DFT results

At the LAK on r2SCAN geometries level, an O atom (bonded to 3 In and 1 Zn; to 3 In without the defect; 3.29 Å from the defect) at an O vacancy holding one H (charge -1; as H on metal; the missing O was bonded to 1 In, 1 Ga and 1 Zn; nearest metals Zn at 1.5 Å, Ga at 1.9 Å, In at 2.2 Å, Zn at 2.7 Å and In at 3.1 Å) in amorphous InGaZnO4 of low density (5.24 g/cm³) (remark: such values missed their lab check; a learned potential made the glass; metals trap two of the electrons, and in HSE06 such forms are almost never as stable as charge +1) shows a ¹⁷O quadrupolar coupling constant C_Q of -2.58 MHz.